First-principles data

Within DFT-r2SCAN, an O atom (bonded to 1 In, 1 Ga and 2 Zn; to 2 In, 1 Ga and 1 Zn without the defect; 3.69 Å from the defect) at an O vacancy (charge +2; the missing O was bonded to 3 In; nearest metals In at 2.1 Å, In at 2.2 Å, In at 2.2 Å, Zn at 3.0 Å and In at 3.2 Å) in glassy InGaZnO4 (remark: not checked against measurements; a learned potential made the glass; without the cell's charged background, about 0.2 eV higher per unit of positive charge; with the core hole its sign may differ) is found to have an initial-state oxygen 1s core-electron binding energy minus its mean value in the film without defects of 0.36 eV and an initial-state ΔBE(O 1s) vs. the same atom without the defect of 0.32 eV.
An O atom (bonded to 3 In; 3.28 Å from the defect) at an O vacancy holding one H (charge +1; as H on metal; the missing O was bonded to 1 In and 2 Ga; nearest metals Ga at 1.7 Å, In at 2.0 Å, Ga at 2.8 Å, Ga at 2.9 Å and Ga at 3.3 Å) in amorphous indium gallium zinc oxide with an atomic ratio of In:Ga:Zn = 2:3:1 was studied in DFT-r2SCAN (remark: not checked against measurements; a learned potential made the glass; without the cell's charged background, about 0.2 eV higher per unit of positive charge; with the core hole its sign may differ), where its initial-state oxygen 1s core-electron binding energy minus its mean value in the film without defects equals -0.52 eV and its initial-state ΔBE(O 1s) vs. the same atom without the defect equals -0.09 eV.
An O atom (neighbours Ga at 1.87 Å (which has 4 O), Ga at 1.89 Å (6 O), In at 2.11 Å (5 O); 2.99 Å from the defect) at an O vacancy holding one H (charge -1; as H on metal; the missing O was bonded to 2 Ga and 1 Zn; nearest metals Zn at 1.9 Å, Ga at 2.0 Å, Ga at 2.7 Å, Ga at 3.2 Å and In at 3.4 Å) in amorphous In-Ga-Zn oxide (In:Ga:Zn = 1:3:2) was studied in DFT-r2SCAN (remark: not checked against measurements; a learned potential made the glass; metals trap two of the electrons, and in HSE06 such forms are almost never as stable as charge +1; without the cell's charged background, about 0.2 eV higher per unit of positive charge; with the core hole its sign may differ), where its initial-state oxygen 1s core-electron binding energy minus its mean value in the film without defects equals -0.26 eV and its initial-state ΔBE(O 1s) vs. the same atom without the defect equals -0.41 eV.
Within DFT-r2SCAN, an O atom (bonded to 2 In and 1 Zn; 3.28 Å from the defect) at an O vacancy holding two H (charge +2; as one H on metal and a hydroxyl; the missing O was bonded to 3 In and 1 Zn; nearest metals Zn at 1.9 Å, In at 2.2 Å, In at 2.2 Å, In at 2.7 Å and Zn at 3.3 Å) in amorphous indium zinc oxide with an atomic In:Zn ratio of 1:1 (remark: not checked against measurements; a learned potential made the glass; the structure isn't a minimum in HSE06; without the cell's charged background, about 0.2 eV higher per unit of positive charge; with the core hole its sign may differ) is found to have an initial-state oxygen 1s core-electron binding energy minus its mean value in the film without defects of -0.18 eV and an initial-state ΔBE(O 1s) vs. the same atom without the defect of -0.08 eV.